N(CH3)3 on Al/Cu-terminated η2-CuAl(001) (axis setting b < c < a) was studied in detailed balance with unit sticking on optB88-vdW//rev-vdW-DF2 (remark: the same calculation in rev-vdW-DF2 missed its lab check on binding energies), where its log10 of the desorption rate constant in s⁻¹ (200 °C) equals 3.9, its log10 of the desorption rate constant in s⁻¹ (300 °C) equals 6.1 and its log10 of the desorption rate constant in s⁻¹ (400 °C) equals 7.7.

SiBr2 adsorbed on Sc/Si-terminated ScSi(010) (axes c < a < b) was studied in detailed balance with unit sticking on r²SCAN+rVV10//rev-vdW-DF2 (remark: the same calculation in rev-vdW-DF2 missed its lab check on binding energies), where its log10 of the desorption rate constant in s⁻¹ (200 °C) equals -21.4, its log10 of the desorption rate constant in s⁻¹ (300 °C) equals -14.8 and its log10 of the desorption rate constant in s⁻¹ (400 °C) equals -10.2.

AlClF2 on the mixed aluminum/ruthenium-terminated RuAl (110) surface was studied in detailed balance with unit sticking on RPBE//rev-vdW-DF2 (remark: the same calculation in rev-vdW-DF2 missed its lab check on binding energies; some starts fell apart, so it may be short-lived), where its log10 of the desorption rate constant in s⁻¹ (200 °C) equals 5.2, its log10 of the desorption rate constant in s⁻¹ (300 °C) equals 7.2 and its log10 of the desorption rate constant in s⁻¹ (400 °C) equals 8.5.

CHCOH adsorbed on Ir(100) was studied in detailed balance with unit sticking on rev-vdW-DF2 (remark: this method missed its lab check on binding energies), where its log10 of the desorption rate constant in s⁻¹ (200 °C) equals -27.6, its log10 of the desorption rate constant in s⁻¹ (300 °C) equals -19.6 and its log10 of the desorption rate constant in s⁻¹ (400 °C) equals -14.0.

Within detailed balance with unit sticking on RPBE//rev-vdW-DF2, NiCl2 surface species on a NiAl(100) slab with aluminum termination (remark: the same calculation in rev-vdW-DF2 missed its lab check on binding energies) is found to have a log10 of the desorption rate constant in s⁻¹ (200 °C) of -29.5, a log10 of the desorption rate constant in s⁻¹ (300 °C) of -21.4 and a log10 of the desorption rate constant in s⁻¹ (400 °C) of -15.7.

AlI surface species on a Ni2Al3(10-11) slab with aluminum termination was studied in detailed balance with unit sticking on optB88-vdW//rev-vdW-DF2 (remark: the same calculation in rev-vdW-DF2 missed its lab check on binding energies), where its log10 of the desorption rate constant in s⁻¹ (200 °C) equals -7.6, its log10 of the desorption rate constant in s⁻¹ (300 °C) equals -3.5 and its log10 of the desorption rate constant in s⁻¹ (400 °C) equals -0.6.

Within detailed balance with unit sticking on RPBE//rev-vdW-DF2, Cu(iPr-amd) adsorbed on Al-terminated θ-CuAl2(001) (iPr-amd: N,N'-diisopropylacetamidinate) (remark: the same calculation in rev-vdW-DF2 missed its lab check on binding energies) is found to have a log10 of the desorption rate constant in s⁻¹ (400 °C) of -1.2.

Within detailed balance with unit sticking on RPBE//rev-vdW-DF2, AlH2(MeCp) adsorbed on Al-terminated D023-ZrAl3(110) (remark: the same calculation in rev-vdW-DF2 missed its lab check on binding energies) is found to have a log10 of the desorption rate constant in s⁻¹ (200 °C) of 2.9, a log10 of the desorption rate constant in s⁻¹ (300 °C) of 5.6 and a log10 of the desorption rate constant in s⁻¹ (400 °C) of 7.5.

EtCpH(ads) on Rh(100) (EtCpH: 1-ethylcyclopentadiene) was studied in detailed balance with unit sticking on r²SCAN+rVV10//rev-vdW-DF2 (remark: the same calculation in rev-vdW-DF2 missed its lab check on binding energies), where its log10 of the desorption rate constant in s⁻¹ (200 °C) equals -14.4, its log10 of the desorption rate constant in s⁻¹ (300 °C) equals -8.6 and its log10 of the desorption rate constant in s⁻¹ (400 °C) equals -4.6.